Calculated properties

Compound & Space group & Theory & Elastic constant C44 [GPa] & Poisson's ratio (Hill average) & Longitudinal speed of sound in a polycrystal [km/s] & Transverse speed of sound in a polycrystal [km/s] & Elastic Debye temperature [K] \\
\hline
AuAgCo$_2$In$_2$ & #156 & PET-OMat-S (machine-learned potential) & 27.56 & 0.382 & 3.525 & 1.541 & 203.4 \\